Computed values

Task: estimate the r²SCAN+rVV10//rev-vdW-DF2 result for CH$_{3}$-covered N/Ti-terminated TiN(100) (A = 1.07 nm²) (remark: not checked against measurements).
Answer: mean adsorption energy per adsorbate (negative if bound) (9.3 per nm²) -1.47 eV and mean adsorption energy per adsorbate (negative if bound) (10.2 per nm²) -1.30 eV

Q: What does ωB97M-V//ωB97X-D3(BJ) give for dissociative electron attachment to gas-phase TeO(OH) forming OH⁻ and TeO (remark: not checked against measurements)?
A: The thermochemical threshold energy at 0 K is 1.03 eV.

Q: What does ωB97M-V//ωB97X-D3(BJ) give for gaseous BMe(NMe3) (name: methyl(trimethylamine)boron)?
A: The change in the cation's energy on relaxing from the neutral's geometry is -0.59 eV.

Q: What does rev-vdW-DF2 give for CNH dissociation into NH and atomic C on the Al-terminated (001) surface of θ-CuAl$_{2}$ (remark: not checked against measurements)?
A: The reaction energy (each species adsorbed separately) is -1.27 eV.

Q: What does rev-vdW-DF2 give for solid W(C4H6)(CO)4 (C4H6 has SMILES C=CC=C) (hypothetical molecular crystal built by substitution into the Cr analogue's structure, P-1, 2 f.u. per primitive cell) (remark: this method missed its lab check on differences between like compounds; probably too high, as the crystal has no thermal expansion or disorder)?
A: The sublimation entropy at 298 K and 1 bar is 205 J/(mol K).

Task: estimate the CCSD(T)//ωB97X-D3(BJ) result for the gas-phase dissociative ionization e⁻ + BH(NH2)2 → B(NH2)2 + H⁺ + 2 e⁻ (remark: not checked against measurements).
Answer: thermochemical threshold energy at 0 K 18.17 eV

Q: What does HSE06 (partly with r²SCAN force constants) + T-matrix and Boltzmann transport give for a substitutional Be impurity at the Si site (BeSi) in 3C-silicon carbide (No. 216) (q = -1, 1 unpaired spin, without phonon-carrier scattering) (remark: the same calculation in r2SCAN missed its lab check on dopants that give free carriers; the defect's scattering is probably a little low; leaves out scattering by the defect's spin or reorientation; may not be converged in the phonon mesh; from a small supercell, whose images affect the defect strongly)?
A: The threshold defect concentration (lowering the lattice thermal conductivity at 300 K by 10%) is 9.4e+18 cm⁻³ and the threshold defect concentration (lowering the lattice thermal conductivity at 300 K by 50%) is 1.4e+20 cm⁻³.

Q: What does HSE06+rVV10 on r²SCAN+rVV10 geometries give for one Co atom on free-standing single-layer h-BN with one missing B atom, under 6% biaxial tensile strain (remark: the same calculation in r2SCAN+rVV10 missed its lab check)?
A: The binding energy (at its deepest site, against the free atom, positive if bound) is 8.54 eV and the energy relative to an adatom on the pristine sheet (at its deepest site) is -8.08 eV.

Q: What does r²SCAN+rVV10 give for the ligand transfer F* + SiCl2(CH3)2 → Cl* + SiFCl(CH3)2, which hands Cl to a top Ti atom (originally bonded to 4 O and 2 F) on fluorinated anatase TiO$_{2}$ (101) slab with 10.3 F atoms per square nanometre (cell area 1.16 nm²) (remark: this method missed its lab check on barriers; includes a rearrangement after desorption)?
A: The overall barrier (largest rise from any state to a later one, desorption included) is 1.27 eV.

Task: estimate the RPBE on r²SCAN geometries result for Co solute in pentatitanium trisilicide (No. 193) (chemical-potential range limited by precipitation of the pure elements or by vacancies forming spontaneously, without other compounds as competing phases) (remark: not checked against measurements).
Answer: equilibrium activation energy of diffusion as an interstitial, from its most stable site (Ti-rich) 1.11 eV and equilibrium activation energy of diffusion as an interstitial, from its most stable site (Si-rich) 1.33 eV

Q: What does transition-state theory on r²SCAN+rVV10 give for MoO2Cl2 adsorbed on a full inhibitor layer of dichlorodimethylsilane (bound by SiMe2Cl2 + H* → SiC2H6Cl* + HCl; 2.8 per nm²), less one molecule per cell, on a-SiO$_{2}$ with an OH site density of 4.1 sites/nm² (cell footprint 1.45 nm², gas pressure set to 10 Pa) (remark: not checked against measurements; one patch of a glass that a learned potential made; the slab has a lower form; with estimated vibrations)?
A: The log10 of the equilibrium fractional coverage by the intact molecule, ignoring reactions (400 °C) is -8.2.

Q: What does LC-ωPBE-D3(BJ)/SMD//B3LYP-D4 give for the aqueous cleavage of the Ta-O bond of TaO(OH)2-OTaO(OH)2 (a cluster model of Ta2O5) by water (3 further explicit waters, in pure water, hydrolysis) (remark: this method missed its lab check; the change with temperature is unreliable; the metal has fewer neighbors than in many solids, so may react far more easily than its film; the metal may hold too few waters; ωB97M-V's barriers on metals are below measured ones; forms with a further bridge, which can be much lower, were left out)?
A: The log10 of the Eyring rate per bond in s⁻¹ (80 °C, in pure water) is 3.5 and the log10 of the Eyring rate per bond in s⁻¹ (160 °C, in pure water) is 5.3.

Q: What does ωB97X-D3(BJ) give for the gas-phase protolysis MoH2Cp2 + CH3OH → MoH(CH3O)Cp2 + H2?
A: The reaction entropy at 298 K and 1 bar is -49.2 J/(mol K) and the zero-point contribution to the reaction enthalpy is -18.0 kJ/mol.

Q: What does B2GP-PLYP-D3(BJ)//ωB97X-D3(BJ) give for electron-attachment-induced CO loss from gas-phase Fe(CO)$_{2}$ giving Fe(CO)⁻ (remark: not checked against measurements; spin-contaminated)?
A: The thermochemical threshold energy at 0 K is 1.18 eV.

Task: estimate the GGA-PBEsol result for Y$_{2}$Ni$_{3}$Si$_{5}$ (yttrium nickel silicide) (No. 72) (r²SCAN meta-GGA geometry, axes labelled b, a, c from longest to shortest).
Answer: product ρλ of resistivity and mean free path (constant mean free path, along a) 35.7 ×10⁻¹⁶ Ω m², product ρλ of resistivity and mean free path (constant mean free path, along b) 22.3 ×10⁻¹⁶ Ω m², product ρλ of resistivity and mean free path (constant mean free path, along c) 20.0 ×10⁻¹⁶ Ω m² and product ρλ of resistivity and mean free path (constant mean free path, from the conductivity's mean over directions) 24.4 ×10⁻¹⁶ Ω m²

Q: What does HSE give for a F–Li defect pair (FO–LiZn) in IGZO (No. 10) (Ga and Zn ordered in rows, charge +2, spin 1, on the O site with 3 In and 1 Zn at a mean 2.12 Å, about C1 symmetry, nucleus: Ga with 5 O at 1.85 to 2.09 Å, 1.97 Å from the atom with the most spin, mean of 2 alike) (remark: the isotropic part lacks core polarization)?
A: The isotropic ⁶⁹Ga hyperfine coupling a is -33.5 MHz and the axial ⁶⁹Ga hyperfine coupling b (A∥ = a + 2b) is 0.54 MHz.

Task: estimate the transition-state theory on r²SCAN+rVV10 result for the reaction Si-CH3 + HCl → Si-Cl + CH4 of one molecule with one Si-CH3 bond in carbon-doped oxide (SiCOH) with one CH3 for every three Si (amorphous Si$_{30}$C$_{10}$O$_{55}$H$_{30}$ model) (at a typical Si–C linkage of 1.83 Å, target Si bonded to 3 O and 1 C, leaving C to 3 H and 1 Si, with Si–C–X angles of 110°, 110° and 112°) (remark: not checked against measurements; the glass is a bond-switching model; no tunnelling or back reaction).
Answer: log10 of the prefactor in s⁻¹ (including the zero-point term, 900 °C) 12.8

Task: estimate the r²SCAN result for Ti at the Cu(111)/Ti-terminated TiN(111) coincidence interface (ground-state solute site, one solute per 0.66 nm² of interface, lattice-matched at 4:3 surface cells with a 30° twist, TiN strained by -2.4% and -2.4%) (remark: an idealized interface, with no sites tried inside the TiN).
Answer: shortest Ti-Cu distance from the solute 2.51 Å, shortest Ti-Ti distance from the solute 2.51 Å, Bader charge of the Ti solute 1.10 e, Hirshfeld magnetic moment of the Ti solute 0.54 μB and Voronoi volume of the Ti solute 13.1 Å³

Task: estimate the transition-state theory on optB88-vdW//r²SCAN+rVV10 result for the reaction [C2H3O2]* + Ru(chd)(CO)3 → [C2H3O2]Ru(chd)(CO)2* + CO (Ru(chd)(CO)3 = tricarbonyl(1,3-cyclohexadiene)ruthenium) at a full inhibitor layer of acetic acid (bound by AcOH + NH2* → C2H3O2* + NH3; 4.3 per nm²), less one molecule per cell, on a-Si$_{3}$N$_{4}$ with an areal density of 4.3 per nm² for NH$_{2}$ and 4.3 per nm² for NH (cell footprint 1.16 nm², gas pressure set to 10 Pa) (remark: not checked against measurements; from a constrained structure, not a true saddle; its edge-sharing tetrahedra may be unusually reactive; one patch of a glass that a learned potential made; the separated products may be too high; the slab has a lower form; with estimated vibrations).
Answer: log10 of the net rate per site in s⁻¹, ignoring competing reactions (150 °C) -12.0, log10 of the net rate per site in s⁻¹, ignoring competing reactions (250 °C) -9.7 and log10 of the net rate per site in s⁻¹, ignoring competing reactions (350 °C) -8.2

Q: What does r²SCAN+rVV10//rev-vdW-DF2 give for Ir$_{3}$Si$_{5}$ (iridium silicide) (No. 14)?
A: The formation energy is -0.66 eV per atom.

Q: What does r²SCAN give for a Ga atom (bonded to 5 O; to 4 O without the defect; 3.25 Å from the defect) at interstitial H (charge +1; as a hydroxyl; nearest metals Zn at 2.5 Å, Zn at 2.5 Å, In at 2.7 Å, Zn at 2.7 Å and In at 3.0 Å) in amorphous In-Ga-Zn-O (In:Ga:Zn = 2:1:3) (remark: such values missed their lab check; a learned potential made the glass; the sign means little, as η is near 1)?
A: The quadrupole coupling C_Q of ⁷¹Ga is 12.4 MHz and the field-gradient asymmetry η is 0.97.

Task: estimate the ωB97M-V//ωB97X-D3(BJ) result for the gas-phase dissociation SiH3(NEt2)⁺ → SiH2(NEt2) + H⁺ (remark: not checked against measurements).
Answer: dissociation energy at 0 K 9.39 eV

Q: What does GGA-PBEsol give for the band of the symmetric N-H stretch of NH2 bonded to Si (4 modes per cell) on silicon (100)-(2×1) surface with one NH$_{2}$ group and one hydrogen atom per dimer and the groups lined up on one side of the row (simulation cell of 1.2 nm²)?
A: The harmonic wavenumber (intensity-weighted mean) is 3390 cm-1.

Q: What does harmonic transition-state theory on r²SCAN+rVV10//rev-vdW-DF2 give for the reaction CH3NHCHCH2* → CH3NHCCH2* + H* on Ni(111) (remark: the same calculation in rev-vdW-DF2 missed its lab check on barriers)?
A: The log10 of the forward rate constant in s⁻¹ (200 °C) is 8.5, the log10 of the forward rate constant in s⁻¹ (300 °C) is 9.3, the log10 of the forward rate constant in s⁻¹ (400 °C) is 9.8, the log10 of the backward rate constant in s⁻¹ (300 °C, per site at unit coverages) is 7.7 and the log10 of the reaction probability per collision from the gas (300 °C) is 0.0.